PBE+D3(BJ) run on trigonal WMoS₂Se₂ (space group P3m1, no. 156), -2.4% biaxial strain in the (0001) plane finished: hole effective mass (harmonic mean over directions) = 0.824 m0, energy difference ΔE with respect to the unstrained lattice = 18.15 meV/atom, average in-plane normal stress (+ tensile, − compressive) = -6.745 GPa